formula & symmetry & system & functional & remark & result \\
\hline
BaAlGaSe$_4$ & Ama2 & -1.5% uniaxial strain along [001] & DD-RSH-CAM & - & calculated lowest direct bandgap 4.104 eV \\
VCuGa2 & P4/mmm & - & BLYP & - & cell volume per atom 14.6 Å³/atom \\
CoAl$_3$ & Cmcm & - & GGA-PBEsol & without LO-TO splitting & highest phonon wavenumber at q = 0 (without LO–TO splitting) 423 cm-1 \\
Y$_6$SbAs$_3$Se$_2$ & C2 & - & vdW-DF2 & - & N(E) within ~0.4 eV of E$_F$ 0.352 states/eV per atom \\
ZnAl$_2$SiN$_4$ & I-42m & on the lattice of ZnAl2GeN4 & GGA-PBEsol & - & calculated lowest direct bandgap 3.389 eV \\
Cu4ZnAl & C2/m & +1.5% biaxial strain in the (100) plane, other dimensions held & r²SCAN & doubtful: it relaxed to a cell whose proportions differ from the given one's by over 8% & N(E) within ~0.2 eV of E$_F$ 0.256 states/eV per atom; strain energy per atom 5.024 meV atom⁻¹; average in-plane normal stress (+ tensile, − compressive) 4.255 GPa \\
Fe$_3$Ni$_4$Ge & P4/mmm & at 8 GPa & GGA-PBEsol & - & N(E) within ~0.2 eV of E$_F$ 0.749 states/eV per atom; spin polarization near the Fermi level -34.36 %; maximum local spin moment 2.517 μ_B \\
SrCaSn2O6 & Amm2 & - & GGA-PBEsol & - & average electron effective mass 0.31 m₀ \\
BAlAs2 & Pmm2 & -3% biaxial strain in the (001) plane & r²SCAN & without LO-TO splitting & highest phonon wavenumber at q = 0 (without LO–TO splitting) 648 cm-1 \\
NdNi4Ag & F-43m, #216 & - & GGA-PBEsol & doubtful & cell volume per atom 13.8 Å³/atom \\
Y$_2$H$_2$SeS$_3$ & Pm & +1.5% uniaxial strain along [010] & HSE06+D3(BJ) & - & cell volume per atom 21.1 Å³/atom \\
BeZnSi$_2$Sb$_3$P & P1 & - & GGA-PBEsol & - & ΔH$_f$ 0.00 eV/atom \\
KTlO$_2$ & R3m & - & r²SCAN & - & a-axis length 3.424 angstrom; lattice parameter c 18.81 angstrom; density 7.187 g/cm³; average nearest-neighbour interatomic distance 2.418 angstrom \\
Cd$_3$Zn$_5$S$_5$Se$_3$ & P3m1 & - & PET-OMat-S+D3(BJ) (machine-learned potential) & - & Voigt–Reuss–Hill shear modulus 23.22 GPa; VRH-averaged elastic modulus E 62.04 GPa; elastic constant C$_{11}$ 94.62 GPa; elastic constant C$_{12}$ 49.59 GPa; elastic constant C$_{13}$ 41.23 GPa; elastic constant C$_{33}$ 115.6 GPa \\
Al$_3$AsSb$_2$ & P-4m2 & - & PET-OMAD-S (machine-learned potential) & - & Voigt–Reuss–Hill shear modulus 30.14 GPa; VRH-averaged elastic modulus E 76.47 GPa; elastic constant C$_{11}$ 100.5 GPa; elastic constant C$_{12}$ 23.33 GPa; elastic constant C$_{13}$ 41.76 GPa; elastic constant C$_{33}$ 81.07 GPa \\
Ti$_2$Ag & I4/mmm & -0.5% uniaxial strain along [001] & HSE12s & - & calculated band-gap energy 0.00 eV \\